Computed values

CdPdO3 (R-3); HSE; theoretical direct band gap: 2.65 eV
9R-CsNiF3; r²SCAN; volumetric mass density: 5.11 g cm⁻³; cohesion energy: 4.19 eV atom⁻¹